Simulation summary

Within RPBE//rev-vdW-DF2, the surface step Ru(acac)2* + O* → Ru(acac)* + CH3C(O)2CHC(CH3)O* on the ruthenium (10-11) surface (acac: acetylacetonate) (remark: this method puts whole depositions too far uphill; close to its periodic image, so may depend on the cell's size) is found to have a reaction energy (each species adsorbed separately) of 0.13 eV.
the reaction HCOOH* → HCO* + OH* on Ir(111) precovered with 3.1 acac per nm² (1.61 nm² cell, acac: acetylacetonate) was studied in RPBE//rev-vdW-DF2 (remark: the layer has a lower arrangement that the search missed; counts from the reactant's rearranged layer; the top may be too high, as its layer is in a higher form than the reactant's; the search may have missed a lower arrangement of the layer; it binds differently on the clean surface; the clean surface's cell may differ in width), where its energy of the transition state less that on the clean surface, both relative to the gas equals 1.37 eV.